First-principles data

| crystal | case | functional | remark | result |
|---|---|---|---|---|
| gas-phase insertion reaction of SiCl$_2$ with MoO$_2$I$_2$ giving MoO$_2$(SiCl$_2$I)I | - | ωB97M-V//ωB97X-D3(BJ) | this method missed its lab check on activation energies; a lower saddle may exist | TS enthalpy at 298 K relative to separated reactants (singlet pathway, step 2 of 2) -67.4 kJ/mol |
| gas-phase oxidative addition MoCp2 + SiH4 → MoH(SiH3)Cp2 | - | ωB97M-V//ωB97X-D3(BJ) | this method missed its lab check on activation energies; part of the path wasn't followed, so the barrier may be higher | transition-state enthalpy at 298 K (relative to the separated reactants, triplet path) 46.1 kJ/mol |
| vapor-phase conversion of Co(CH$_2$CHCH$_2$)(CO)$_2$ into CoH(CH$_2$CHCH$_2$)(SiH$_3$)(CO)$_2$ via SiH$_4$ oxidative addition | - | ωB97M-V//ωB97X-D3(BJ) | this method missed its lab check on activation energies; part of the path wasn't followed, so the barrier may be higher | Δ‡H at 298 K referenced to the separated reactants (singlet reaction path) -11.2 kJ/mol |
| gas-phase ligand exchange between Cu(acac)2 and AlH$_3$ to give CuH(acac) and AlH$_2$(acac) | acac: acetylacetonate | ωB97M-V//ωB97X-D3(BJ) | not checked against measurements; a far lower saddle may exist | transition-state enthalpy at 298 K (relative to the separated reactants, doublet path, step 2 of 2) -114.1 kJ/mol |
| the gas-phase oxidative addition IrCl3 + H2 → IrH2Cl3 | - | PBE0-D3(BJ)//ωB97X-D3(BJ) | the same calculation in ωB97M-V missed its lab check on activation energies; DFT didn't confirm the whole path; strong spin-orbit coupling is left out | TS enthalpy at 298 K relative to separated reactants (singlet pathway, step 2 of 2) -33.8 kJ/mol |
| gas-phase silylation Ir(EtCp)(cod) + SiH4 → Ir(SiH3)(cod) + EtCpH | EtCpH: 1-ethylcyclopentadiene, cod: 1,5-cyclooctadiene | ωB97M-V//ωB97X-D3(BJ) | not checked against measurements | TS enthalpy at 298 K relative to separated reactants (singlet pathway, step 1 of 2) 106.7 kJ/mol |
| IrF$_6$ + BCl$_3$ → IrClF$_5$ + BCl$_2$F (gas-phase ligand exchange) | - | r²SCAN-D4//ωB97X-D3(BJ) | not checked against measurements; strong spin-orbit coupling is left out | transition-state enthalpy at 298 K (relative to the separated reactants, quartet path, step 2 of 2) 106.7 kJ/mol |
| vapor-phase conversion of RhCl(CO)$_2$ into RhH$_2$Cl(CO)$_2$ via H$_2$ oxidative addition | - | CCSD(T)//ωB97X-D3(BJ) | the same calculation in ωB97M-V missed its lab check on activation energies; its basis overbinds saddles with such heavy atoms, so the barrier is probably too low | TS enthalpy at 298 K relative to separated reactants (singlet pathway, step 2 of 2) -40.7 kJ/mol |
| the gas-phase silylation Pt(CH2CHCH2)2 + Si2H6 → Pt(CH2CHCH2)(SiH3) + SiH3CH2CHCH2 | - | PBE0-D3(BJ)//ωB97X-D3(BJ) | not checked against measurements | TS enthalpy at 298 K relative to separated reactants (singlet pathway, step 1 of 2) 34.4 kJ/mol |
| gas-phase silylation Ir(CH2CHCHCH2)Cp + SiH4 → Ir(CH2CHCHCH2)(SiH3) + CpH | - | r²SCAN-D4//ωB97X-D3(BJ) | not checked against measurements | TS enthalpy at 298 K relative to separated reactants (singlet pathway, step 2 of 2) 84.6 kJ/mol |
| gas-phase reaction HfCpCl3 + SiH3OSiOSiH3 → Hf(SiCl(OSiH3)2)CpCl2 | second reactant: a molecular model of a twofold Si, which is a silylene; surface modeled: silica | r²SCAN-D4//ωB97X-D3(BJ) | not checked against measurements; another of the model's groups binds in the highest saddle, which may lie too low | TS enthalpy at 298 K relative to separated reactants (singlet pathway, step 2 of 2) -65.8 kJ/mol |
| gas-phase reaction HfCpCl3 + Si(NH2)4 → Hf(NH2)Cl3 + Si(NH2)3(cyclo[CHCHCHCHCH]) | second reactant: a molecular model of an amino group; surface modeled: silicon nitride | r²SCAN-D4//ωB97X-D3(BJ) | not checked against measurements; another of the model's groups binds in the highest saddle, which may lie too low | TS enthalpy at 298 K relative to separated reactants (singlet pathway, step 2 of 2) 73.4 kJ/mol |
| vapor-phase conversion of Ni(CO)$_3$ into NiHI(CO)$_3$ via HI oxidative addition | - | PW6B95-D3(BJ)//ωB97X-D3(BJ) | the same calculation in ωB97M-V missed its lab check on activation energies; one step's saddle wasn't found in DFT | TS enthalpy at 298 K relative to separated reactants (singlet pathway, step 2 of 2) 10.6 kJ/mol |
| the gas-phase ligand exchange MoO2Br2 + BCl3 → MoO2BrCl + BBrCl2 | - | PW6B95-D3(BJ)//ωB97X-D3(BJ) | not checked against measurements | TS enthalpy at 298 K relative to separated reactants (singlet pathway, step 2 of 2) 48.8 kJ/mol |
| gas-phase reaction HN(CH3)2 + Si(OH)3(Si(OH)3) → SiH(OH)3 + Si(OH)3(N(CH3)2) | second reactant: a molecular model of an oxygen vacancy, which is an Si-Si bond; surface modeled: silica | ωB97M-V//ωB97X-D3(BJ) | not checked against measurements | TS enthalpy at 298 K relative to separated reactants (singlet pathway, step 2 of 2) 12.2 kJ/mol |
| gas-phase reaction Al(CH3CH(CH3)O)(CH3)2 + Si(NH2)4 → Al(CH3)2(NH2) + Si(NH2)3(OCH(CH3)2) | second reactant: a molecular model of an amino group; surface modeled: silicon nitride | r²SCAN-D4//ωB97X-D3(BJ) | not checked against measurements | TS enthalpy at 298 K relative to separated reactants (singlet pathway, step 1 of 2) -60.1 kJ/mol |
| gas-phase formation of Ir(SiH$_3$)(CO)$_3$ and CH$_3$CHCH$_2$ from Ir(CH$_2$CHCH$_2$)(CO)$_3$ and SiH$_4$ by silylation | - | ωB97M-V//ωB97X-D3(BJ) | not checked against measurements; part of the path wasn't followed, so the barrier may be higher; one step's saddle wasn't found in DFT | TS enthalpy at 298 K relative to separated reactants (singlet pathway, step 2 of 2) 55.1 kJ/mol |
| oxidative addition Mo(CO)₅(g) + HI(g) → MoHI(CO)₅(g) | - | ωB97M-V//ωB97X-D3(BJ) | this method missed its lab check on activation energies; part of the path wasn't followed, so the barrier may be higher; one step's saddle wasn't found in DFT | TS enthalpy at 298 K relative to separated reactants (singlet pathway, step 2 of 2) -66.7 kJ/mol |
| reaction PtCl₂(CO)₂(g) + SiH₂Cl₂(g) → Pt(SiHCl₂)Cl(CO)₂(g) + HCl(g) | - | r²SCAN-D4//ωB97X-D3(BJ) | not checked against measurements; a lower saddle may exist | TS enthalpy at 298 K relative to separated reactants (singlet pathway, step 2 of 2) 82.8 kJ/mol |
| the gas-phase ligand exchange Cu(dmap)2 + BH3 → CuH(dmap) + BH2OCH(CH2N(CH3)2)(CH3) | dmap: 1-dimethylamino-2-propoxide | PW6B95-D3(BJ)//ωB97X-D3(BJ) | not checked against measurements | transition-state enthalpy at 298 K (relative to the separated reactants, doublet path, step 2 of 2) -66.2 kJ/mol |
| the gas-phase ligand exchange MoF6 + AlI3 → MoF5I + AlFI2 | - | r²SCAN-D4//ωB97X-D3(BJ) (ωB97X-V for some structures) | not checked against measurements | TS enthalpy at 298 K relative to separated reactants (singlet pathway, step 2 of 2) -4.7 kJ/mol |
| gas-phase reaction HfCp2Cl2 + SiH(OSiH3)3 → HfHCp2Cl + SiCl(OSiH3)3 | second reactant: a molecular model of a hydride; surface modeled: silica | PBE0-D3(BJ)//ωB97X-D3(BJ) | not checked against measurements; part of the path wasn't followed, so the barrier may be higher | Δ‡H at 298 K referenced to the separated reactants (singlet reaction path) 77.0 kJ/mol |
| gas-phase ligand exchange between RhF₆ and AlCl₃ to form RhClF₅ and AlCl₂F | - | ωB97M-V//ωB97X-D3(BJ) | not checked against measurements; a lower saddle may exist | transition-state enthalpy at 298 K (relative to the separated reactants, quartet path, step 2 of 2) -166.6 kJ/mol |
| oxidative addition Mo(CO)₅(g) + SiH₄(g) → MoH(SiH₃)(CO)₅(g) | - | PBE0-D3(BJ)//ωB97X-D3(BJ) | the same calculation in ωB97M-V missed its lab check on activation energies; a far lower saddle may exist | TS enthalpy at 298 K relative to separated reactants (singlet pathway, step 2 of 2) 20.5 kJ/mol |